DFT results

With r2SCAN ΔSCF on r2SCAN+rVV10 geometries, we obtain for a C atom (in C4H10O3P; bonded to 3 H and C) of reacted BuPO3H2 (split into C4H10O3P (on Si) and H (on O)) on dehydrated amorphous SiO2 with strained, exposed Si sites and 1.4 free OH/nm² (coverage 0.69 per nm²) (remark: not checked against measurements; one small patch, and a learned potential made the glass; the surface is metastable, as it has a lower form; other products may be lower) a core-level C 1s binding-energy shift (relative to C bonded to 3 H and C in gaseous BuPO3H2) of -0.21 eV, an initial-state part of the C 1s shift (relative to C bonded to 3 H and C in gaseous BuPO3H2) of 0.36 eV and a final-state (screening) part of the C 1s shift (relative to C bonded to 3 H and C in gaseous BuPO3H2) of -0.57 eV.
Calculations on a C atom (in C7H9; bonded to 3 H and C) of the adsorbed product of the step Ru(EtCp)2 → Ru(EtCp)* + EtCp* on (2×2)-O_hcp/Ru(0001) at θ_O = 0.25 (coverage 0.99 per nm²) with RPBE ΔSCF on r2SCAN+rVV10 geometries (remark: not checked against measurements; the product may have lower forms; the hole is probably overscreened in this small cell) yield a core-level C 1s binding-energy shift (relative to C bonded to 3 H and C in gaseous Ru(EtCp)2, after adding the adsorbate-free surface's work function) of 0.13 eV.